DFT results

Crystal	Symmetry	System	Theory	Remark	Result
In2Ga3Al2Sb7	Imm2	neutral Sb vacancy (site 3 of 7), 28-atom cell	HSE	-	calculated gap between filled and empty levels 0.000 eV
Sc7YN8	P4/mmm	-	BLYP	-	calculated gap between filled and empty levels 0.018 eV
FeMgF4	C2/c	Cl incorporated on the F sublattice (next to 1 Fe and 2 Mg), 1 of 16 replaced	M05-2X	-	calculated gap between filled and empty levels 8.270 eV; net spin moment of the cell 16 μB; largest spin moment on one atom 3.776 μB
chalcopyrite CuInS2	I-42d	Lu substituting for In, 1 in 8	GGA-PBEsol	-	calculated gap between filled and empty levels 0.192 eV
HgScRbF6	P312	O incorporated on the F sublattice, 2.78% O substitution	r²SCAN	-	calculated gap between filled and empty levels 1.639 eV
AlWO4	C2/m	Ge incorporated on the Al sublattice, 1 of 6 replaced	HSE	-	calculated gap between filled and empty levels 1.083 eV; largest spin moment on one atom 0.244 μB
3R-MoS2	R3m	Bi substituting for Mo, 1 in 12	PBE0-1/3	doubtful: the run may have ended in a false, metastable or unconverged electronic or spin state	calculated gap between filled and empty levels 0.000 eV; largest spin moment on one atom 0.359 μB
Ga5InAs5Sb	Pm	neutral Cu at an interstitial site, cell size N_atoms = 24	SCAN+rVV10	-	calculated gap between filled and empty levels 0.000 eV
Al3N2P	Cm	Ge substituting for Al (site 5 of 6), 1 in 36	GGA-PBEsol	doubtful: the cell isn't fully relaxed	calculated gap between filled and empty levels 0.000 eV
Hg7ZnAsTe7	Cm	middle pair	HSE	-	calculated gap between filled and empty levels 0.000 eV
SnZnPSb	I212121	-	LDA	-	calculated gap between filled and empty levels 0.065 eV
Al3GaSb4	P3m1	Ge incorporated on the Ga sublattice, 1 of 4 replaced	r²SCAN	-	calculated gap between filled and empty levels 0.000 eV
SnPbSSe	R3m	neutral S self-interstitial, cell size N_atoms = 32	AM05	-	calculated gap between filled and empty levels 0.000 eV
GeBi4Te7	P-3m1	Nb incorporated on the Bi sublattice (site 2 of 2), 1 of 12 replaced	HSE	-	calculated gap between filled and empty levels 0.000 eV; net spin moment of the cell 2 μB; largest spin moment on one atom 1.705 μB
Ga2In2SSe3	P1	Bi incorporated on the S sublattice (site 2 of 2), 1 of 4 replaced	rVV10	-	calculated gap between filled and empty levels 0.000 eV
Sn3TiSSe7	Pm	-	HSEsol	-	calculated gap between filled and empty levels 0.046 eV
A-Gd2O3	-	Er incorporated on the Gd sublattice, 1 of 12 replaced	HSE	-	calculated gap between filled and empty levels 5.345 eV; net spin moment of the cell 80 μB; largest spin moment on one atom 6.844 μB
GaBP2	P-4m2	neutral H at an interstitial site, cell size N_atoms = 32	GGA-PBEsol	-	calculated gap between filled and empty levels 0.000 eV
HgAgRbSe2	C2/m	Ni incorporated on the Ag sublattice, 1 of 6 replaced	HSE	-	calculated gap between filled and empty levels 0.723 eV; net spin moment of the cell 1 μB; largest spin moment on one atom 0.948 μB
clausthalite (PbSe)	-	Pd incorporated on the Pb sublattice, 1 of 16 replaced	r2SCAN+rVV10	doubtful: the moment doesn't fit the electron count, so bands are partly filled on this k-mesh	calculated gap between filled and empty levels 0.000 eV
Pb3O4	P42/mbc	Fe incorporated on the Pb sublattice (3-fold site), 1 of 12 replaced	DD-r2SCANH	-	calculated gap between filled and empty levels 1.902 eV; net spin moment of the cell 4 μB; largest spin moment on one atom 3.644 μB
Sn2ZrHfS8	I-4m2	neutral Hf self-interstitial, cell size N_atoms = 24	rev-vdW-DF2	-	calculated gap between filled and empty levels 0.187 eV
Sn3PtS6Te2	Cm	Ga substituting for Sn (next to 4 S and 2 Te), 1 in 12	GGA-PBEsol	-	calculated gap between filled and empty levels 0.000 eV
AlB3N4	P-43m	neutral N self-interstitial, cell size N_atoms = 32	MN15	-	calculated gap between filled and empty levels 3.562 eV; net spin moment of the cell 1 μB; largest spin moment on one atom 0.377 μB